Compound & Space group & Case & Functional & Longest Ta bond length in the first coordination shell [angstrom] & Perpendicular strain ε$_{⊥}$ along the (001) normal [%] \\
\hline
ordered Ta$_{0.75}$Nb$_{0.25}$C & #12 & under biaxial strain of +1% in the (001) plane & r2SCAN meta-GGA & 2.252 & -0.548 \\